DFT results

crystal  space group  case  measured  theory  calculated VBM–CBM gap [eV]
Sc5InN6  Pmmm, no. 47  -  -  DD-RSH-CAM  1.70
CaPbHf2O6  Imm2, no. 44  +2% biaxial strain in the (100) plane  -  PBEsol  3.17
NaYOsH6  F-43m, no. 216  at 12 GPa  -  HSE06  4.32
CaMo2O5  P21/m, no. 11  +3% biaxial strain in the (100) plane, other dimensions held  -  r2SCAN+SOC  0.00
SrAg2GeSi  I4mm  -  -  HISS  0.00
chalcopyrite AgAlTe2  -  +0.8% biaxial strain in the (110) plane  unstrained AgAlTe2 (chalcopyrite, I-42d): band gap = 2.27 eV (300 K)  HISS+SOC  2.20
Cs2SnCl2Br2  I4/mmm  -  -  HSE06  2.09
Mg2CdZn2Te5  I-4m2, no. 119  -  -  PBEsol  1.34
ZnTiO3  P-1, no. 2  +1% biaxial strain in the (001) plane  unstrained ZnTiO3 (R-3): band gap = 3.1 eV  HSEsol  4.90
Fe2AlGaGe2  P4mm  -  -  vdW-DF3-opt1  0.00
hexagonal perovskite BaNiO3  -  -2% uniaxial strain along [0001]  -  PBEsol  1.10
AgSO3  P21/m, no. 11  -  -  WC  1.26
NbPt3  Pm-3m  +1% biaxial strain in the (001) plane, other dimensions held  -  PBEsol  0.00
AcF2I  P-3m1, no. 164  -2.4% uniaxial strain along [1-100], other dimensions held  -  LDA  4.06
HP1-SiS2  -  -  -  N12-SX  4.36
SrAl2GaGe  Imm2, no. 44  -  -  PBEsol  0.00
MgPt4AgSb  P4/mmm, no. 123  -  -  HSE06  0.00
nine-layer rhombohedral BaRuO3  -  -3.6% uniaxial strain along [11-20]  -  r2SCAN  0.00
Mg6AlSn  Amm2, no. 38  -  -  TM  0.00
CaAgZnSi2  I-4m2  +3% biaxial strain in the (001) plane  -  LDA  0.00
Ag4Mg2InGa  P4/mmm  -  -  r2SCAN  0.00
MgZrN2  R-3m, no. 166  -  -  B1WC  2.15
Sr2Sc3InO8  Cm  +2.25% biaxial strain in the (100) plane, other dimensions held  -  HSE06  4.78
SrHfSe3  P-1, no. 2  on the lattice of BaHfSe3  -  r2SCAN+rVV10+SOC  0.71
AgAl5  P-62m, no. 189  -  -  LDA  0.00
Sc2PbSnO6  R3, no. 146  -  -  HSE06  3.56
Mo2S2SeTe  P3m1, no. 156  -  -  HISS+SOC  0.00
Al4CO4  Cmc21  -  -  HSE06  5.18
HfTi2SiO8  Cmm2, no. 35  at 4.5 GPa  -  PBEsol0  4.13
Mo3Mn  Cmmm, no. 65  -  -  vdW-DF-cx  0.00
HfSnO4  I41/amd  -  -  B1WC  4.00
MgCd2ZnSe4  Pm, no. 6  at 0.5 GPa  -  DD-RSH-CAM  2.65